First-principles data

With r2SCAN meta-GGA, we obtain for monoclinic Mg-Zn-Al compound Mg$_3$ZnAl [C2/m, no. 12] a DOS within ~0.2 eV of E$_F$ of 0.300 states/eV per atom.
With r²SCAN+rVV10, we obtain for a nanosheet of monoclinic TlGeF$_2$Br [P2$_1$/m, no. 11] (1 layer) (remark: doubtful: the cell may not be fully relaxed) a CBM depth below vacuum of 2.8 eV.
With r2SCAN meta-GGA, we obtain for a neutral Fr interstitial in FrK2NbO4 [I-42m] (32-atom cell, from the pure elements) an energy of formation of 3.5 eV.
With rSCAN, we obtain for a (11$\bar{2}$0)-oriented surface of rhombohedral B$_2$PSb [R3m, no. 160] (5.2 Å film) (remark: doubtful) an E$_{vac}$ − E$_F$ of 5.6 eV.